First-principles data

AlN(000-1) covered with H, reaction InCH3(g) + H* → InH(CH3)* (insertion in a surface bond) at a surface N atom, 3/4 of top-layer atoms capped by H, 1.00 nm² supercell; r2SCAN+rVV10 (remark: charges from the smooth valence density); net Bader charge of the reacting N at the TS -2.21 e; net Bader charge of the reacting H at the TS -0.07 e; net Bader charge of the reacting In at the TS 0.93 e